Simulation summary

We ran PBEsol on MgVN2(11-20) surface (No. 166) (4.3 Å thick layer) and found that its net magnetic moment is 0.0 μB per atom.
When WFe3(111) surface (No. 221) (6.2 Å thick layer) is calculated with LDA, the net magnetic moment is 0.4 μB per atom.
When a thin film exposing the (110) face of Ir2CoZn (~8 Å thick, outermost Co replaced by Ru) is calculated with r2SCAN, the net magnetic moment is 0.5 μB per atom.
When BaCuMnSe3(110) surface (No. 63) (3.8 Å thick layer) is calculated with PBEsol, the net magnetic moment is 0.7 μB per atom.
We ran PBEsol on ScMnCo2C (No. 123) and found that its net magnetic moment is 0.4 μB per atom.
When a thin film exposing the (001) face of MnGaSn (around 12 Å in thickness) is calculated with LDA, the net magnetic moment is 0.7 μB per atom.
We ran PBEsol on Ba2Sr2TiCoO8 (Amm2) and found that its net magnetic moment is 0.1 μB per atom.
We ran PBEsol on ordered Mn2Ga0.5Al0.5(100) surface (No. 65) (3.9 Å thick layer) (remark: doubtful) and found that its net magnetic moment is 0.0 μB per atom.